Computed values

Ag2 Ge1 Hg1 S2 Te2 [C2] by PBEsol+D3(BJ) (remark: doubtful: it includes the strain energy of another functional's geometry) → energy of mixing from Ag2HgGeTe4 and Ag2HgGeS4 in the I-4 structure 24.73 meV/atom